1. CHNH2/CoSi2(111) (Si-terminated): rev-vdW-DF2 d_min(C–Si), adsorbate C to surface Si 1.89 Å, d_min(C–Co), adsorbate C to surface Co 2.01 Å, d_min(N–Si), adsorbate N to surface Si 2.03 Å, intramolecular C–H bond length of the adsorbed species 1.10 Å, intramolecular C–N bond length of the adsorbed species 1.50 Å, intramolecular N–H bond length of the adsorbed species 1.03 Å
2. CCN/NiSi2(111) (Si-terminated): rev-vdW-DF2 d_min(C–Si), adsorbate C to surface Si 1.99 Å, d_min(C–Ni), adsorbate C to surface Ni 2.11 Å, d_min(N–Si), adsorbate N to surface Si 1.84 Å, C-C bond length of the adsorbed species 1.35 Å, intramolecular C–N bond length of the adsorbed species 1.23 Å
3. CF adsorbed on bare C54-TiSi2(001), coverage 0.64 per nm², intact: RPBE (remark: may include a relaxation of the slab itself; the thin slab distorts; the surface is metastable, as it has a lower form; at best metastable, as a reacted form is lower in r2SCAN+rVV10) d_min(C_ads-Si_surf) 1.88 Å
4. C2H2 adsorbed on (112)-oriented, Si-terminated tetragonal MoSi2 after predeposition of 7.3 Si atoms per nm², A = 1.24 nm²: rev-vdW-DF2 (remark: the surface itself rearranges; the layer rearranges into a lower form than its reference; the search may have missed a lower arrangement of the layer) d_min(C–Si), adsorbate C to surface Si 1.87 Å, intramolecular C–H bond length of the adsorbed species 1.10 Å, C-C bond length of the adsorbed species 1.35 Å
5. CH3CH2C adsorbed on Ni/Si-terminated NiSi(010) (axes b < a < c): rev-vdW-DF2 d_min(C–Si), adsorbate C to surface Si 1.86 Å, d_min(C–Ni), adsorbate C to surface Ni 2.14 Å, largest C-C bond length inside the adsorbate 1.54 Å, intramolecular C–H bond length of the adsorbed species 1.10 Å
6. CHC/CoSi(100) adsorption system (Co/Si-terminated, 9.4 SiCl/nm² preadsorbed), A = 1.17 nm²: rev-vdW-DF2 (remark: the layer rearranges into a higher form than its reference, and a lower one may exist) d_min(C–Si), adsorbate C to surface Si 1.90 Å, d_min(C–Co), adsorbate C to surface Co 1.90 Å, C-C bond length of the adsorbed species 1.40 Å, intramolecular C–H bond length of the adsorbed species 1.10 Å
7. cyclo[C(CH2CH3)CH2CH2CHCH] on Si-terminated IrSi(011) (axes b < a < c): rev-vdW-DF2 d_min(C–Si), adsorbate C to surface Si 1.91 Å, d_min(C–Ir), adsorbate C to surface Ir 2.22 Å, largest C-C bond length inside the adsorbate 1.57 Å
8. chain-C6 adsorbed on Si-terminated tetragonal WSi2(112), chain-C6: a chain of bare carbon atoms: rev-vdW-DF2 d_min(C–Si), adsorbate C to surface Si 1.83 Å, d_min(C–W), adsorbate C to surface W 2.23 Å, largest C-C bond length inside the adsorbate 1.48 Å